DFT results

- Co5Ir (space group P-62m, hexagonal), shear strain of +2.4% between the [1-100] and [0001] directions: GGA-PBEsol mean distance to the nearest neighbour 2.459 Å, shortest distance from Co to its first shell of neighbours 2.451 Å, longest distance from Co to its first shell of neighbours 2.571 Å
- Sr2HfMoO6 (space group Fm-3m), on the lattice of Ba2HfMoO6: r²SCAN mean distance to the nearest neighbour 2.210 Å, mean distance from the Sr site to its 12 nearest neighbours 2.901 Å